Computed values

cubic BP, +1.5% biaxial strain in the (001) plane by B3LYP → calculated band gap 2.38 eV; vs experimental value: unstrained BP (zinc blende, F-43m): band gap = 2.0 eV